DFT results

- RbCsCd<sub>2</sub>As<sub>2</sub> in P-3m1: HSE06 bulk modulus 27 GPa